First-principles data

DFT (r2SCAN) gives filled skutterudite LaRu4As12 (Im-3) a La 5d orbital occupancy per atom of 2.0, a La 4f orbital occupancy per atom of 0.3, a DOS-weighted average of E − E_F over occupied La 4f states of -1.40 eV, a Ru 4d orbital occupancy per atom of 7.4, a DOS-weighted average of E − E_F over occupied Ru 4d states of -2.04 eV and an As 4s orbital occupancy per atom of 1.6.

r²SCAN+rVV10 predicts that C10H13IO5S (P-1) has an energy above the ground-state hull of 353 meV per atom, an atomisation energy per atom of 4.43 eV/atom, a calculated density of 1.99 g/cm³ and a formation energy per atom including spin-orbit coupling of -0.219 eV/atom.

DFT (r2SCAN) predicts that YNi4Ge (Cmmm) has a width of the hyperbolic region of 0.00 eV and an avg. Im ε_inter for λ from 800 to 2500 nm of 47.

hybrid DFT (HSE06) gives scheelite-type NaIO4 (I41/a) a calculated E_g of 3.91 eV.

DFT (r2SCAN) predicts that cubic Sr2PtScO6 (Fm-3m) has a net magnetic moment μ of 0.10 μB/atom.

DFT (r2SCAN) predicts that tetragonal LaCu2PuO2S2 (P4mm) has a local magnetic moment on Pu of 4.31 μ_B and a local magnetic moment on O of -0.02 μ_B.

DFT (r2SCAN) gives DyRuGa3 (Pm-3m) a reflectivity at 450 nm of 50 %, a reflectivity at 550 nm of 54 %, a reflectivity at 633 nm of 55 % and a reflectivity at 650 nm of 56 %.

r²SCAN+U+rVV10 gives tetragonal Rb2AgCuBr4Cl2 (I4/mmm) a width of the hyperbolic region of 0.34 eV and an avg. Im ε_inter for λ from 800 to 2500 nm of 12.

r²SCAN+rVV10 predicts that rhombohedral Ca3La5Se8 (R-3m) has a L* value of 46, an a* value of -2, a CIELAB yellow-blue coordinate b* of 15 and a C*_ab of 15.

DFT (r2SCAN) predicts that monoclinic La2IrGa2 (C2/m) has a La 5d orbital occupancy per atom of 2.1, a DOS-weighted average of E − E_F over occupied La 5d states of -2.23 eV, a La 4f orbital occupancy per atom of 0.2, a DOS-weighted average of E − E_F over occupied La 4f states of -1.65 eV, an Ir 5d orbital occupancy per atom of 8.0 and a DOS-weighted average of E − E_F over occupied Ir 5d states of -2.68 eV.

r²SCAN+rVV10 predicts that monoclinic Tl5USe4 (C2/m) has a net magnetic moment μ of 0.00 μB/atom.

DFT (r2SCAN) gives hexagonal LaPd2Au3 (P6/mmm) a shortest Au–Au distance of 2.74 Å, a minimum palladium–gold bond distance d_min of 2.78 Å and a minimum lanthanum–palladium bond distance d_min of 3.17 Å.

r²SCAN+U predicts that orthorhombic La12Ni6O25 (C222) has a Fermi-level density of states of 0.058 per eV per atom.

r²SCAN+rVV10 shifted to the HSE06 gap predicts that monoclinic RbSrAsS4 (P2_1/m) has a principal index of refraction at λ = 589 nm with vibration direction 42° from c of 2.11, a refractive index n_b at 589 nm of 2.16 and a refractive index at 589 nm in a direction 24° from the a axis of 2.17.

DFT (r2SCAN) gives cubic RhSi64 (P-43m) a principal component of the electric field gradient at the rhodium site of 0.00 ×10²¹ V/m².

DFT (r2SCAN) predicts that orthorhombic PbHfS3 (Pnma) has a conduction-band effective mass along b of 0.28 m₀, an effective mass of electrons along the crystallographic a axis of 3.4 m₀ and an effective electron mass in the c direction of 7.3 m₀.

DFT (r2SCAN) predicts that tetragonal Sr3Ag2 (P4/mbm) has a principal component of the electric field gradient at the silver site of -4.04 ×10²¹ V/m² and an electric field gradient asymmetry η at the silver nucleus of 0.14.

DFT (r2SCAN) gives orthorhombic MgMnVS4 (Imm2) a V/N of 19.2 Å^3/atom.

DFT (r2SCAN) predicts that orthorhombic YCo2GaC (Cmcm) has a mean Bader basin volume V_Bader of Y of 13.8 Å³, a mean Bader basin volume V_Bader of Co of 13.3 Å³, a mean Bader basin volume V_Bader of Ga of 15.1 Å³ and a mean Bader basin volume V_Bader of C of 12.8 Å³.

DFT (r2SCAN) gives monoclinic BaSrCaWO6 (Cm) a magnitude of the Sr quadrupole coupling constant of 23.0 MHz, a maximum strontium nuclear quadrupole resonance (NQR) frequency of 3.80 MHz, a principal component of the electric field gradient at the calcium site of -0.77 ×10²¹ V/m², an electric field gradient asymmetry η at the calcium nucleus of 0.49, a magnitude of the Ca quadrupole coupling constant of 0.759 MHz and a maximum calcium nuclear quadrupole resonance (NQR) frequency of 0.159 MHz.

r²SCAN+rVV10 gives monoclinic Rb4Zr3Te16 (C2/c) an E(VB) − E(VB−1) of 0.00 eV.

r²SCAN+rVV10 gives tetragonal Cs2SnBr5Cl (I4mm) an effective mass of electrons of 0.41 m₀.

DFT (r2SCAN) gives orthorhombic Ca4Pt3Ag (Pmm2) a minimum platinum–silver bond distance d_min of 2.74 Å, a shortest Pt–Pt distance of 2.79 Å and a minimum calcium–platinum bond distance d_min of 2.91 Å.

r²SCAN+rVV10 predicts that orthorhombic CsLi2Sb (Pmmn) has a Cs 5p orbital occupancy per atom of 6.0, a band center ε_5p − E_VBM of occupied Cs states of -9.73 eV, a Sb 5s orbital occupancy per atom of 1.7, a band center ε_5s − E_VBM of occupied Sb states of -8.01 eV, a Sb 5p orbital occupancy per atom of 4.9 and a band center ε_5p − E_VBM of occupied Sb states of -1.15 eV.

r²SCAN+rVV10 gives BaCeAg2Cl8 (P-1) a band center ε_4f − E_VBM of occupied Ce states of -1.49 eV, a Cl 3p orbital occupancy per atom of 5.5 and a band center ε_3p − E_VBM of occupied Cl states of -2.50 eV.

DFT (r2SCAN) predicts that monoclinic LiSbSiO5 (C2/c) has a magnitude of the Sb quadrupole coupling constant of 85.6 MHz, a maximum antimony nuclear quadrupole resonance (NQR) frequency of 23.4 MHz, a principal component of the electric field gradient at the silicon site of 1.07 ×10²¹ V/m² and an electric field gradient asymmetry η at the silicon nucleus of 0.94.

DFT (r2SCAN) gives tetragonal LaCuAuSi2 (I-4m2) a volume-normalised absorption cross-section of a small spherical particle in water over 400–700 nm of 14 μm²/μm³ and a volume-normalised absorption cross-section of a small spherical particle in water over 700–1350 nm of 6.5 μm²/μm³.

r²SCAN+rVV10 gives monoclinic NOBr (P2_1/c) a calculated E_g of 1.58 eV.

DFT (r2SCAN) gives hexagonal Sc3MnAl3Ge2 (P-62m) a plasma energy of 1.97 eV, a v_F,rms of 2.19 ×10⁵ m/s, an electrical resistivity times electron MFP of 30.8 ×10⁻¹⁶ Ω m², an ω_p,min of 1.74 eV, a highest plasma frequency ω_p in any direction of 2.37 eV and a product of resistivity and electron mean free path along the most favourable axis of 22.9 ×10⁻¹⁶ Ω m².

r²SCAN+rVV10 predicts that tetragonal CuHgMnSnSe4 (I-4) has an energy above the ground-state hull of 90 meV per atom, an atomisation energy per atom of 3.22 eV/atom, a calculated density of 5.99 g/cm³ and a formation energy per atom including spin-orbit coupling of -0.397 eV/atom.

r²SCAN+rVV10 gives BiAsN (C2/m) (remark: elastically unstable) a calculated density of 5.86 g/cm³.

r²SCAN+rVV10 predicts that monoclinic CsAcSnS3 (P2_1/m) has a Bader partial charge averaged over Cs sites of 0.82 e, a Bader partial charge averaged over Ac sites of 2.06 e, a Bader partial charge averaged over Sn sites of 0.87 e and a Bader partial charge averaged over S sites of -1.25 e.